When an F atom (bonded to C; one of 3 alike) of intact adsorbed CF3COOH on clean monoclinic HfO2(-111) surface (coverage = 0.76/nm2) is calculated with r2SCAN on r2SCAN+rVV10 geometries (remark: at best metastable, as a reacted form is lower; a bond of the surface opens), the ground-state QTAIM charge of F is -0.66 e, the net Bader charge of the core-ionized fluorine atom, core-hole charge included is 0.07 e and the Bader electrons gained by the adsorbate upon core-hole creation (overestimates the charge transfer) is 0.15.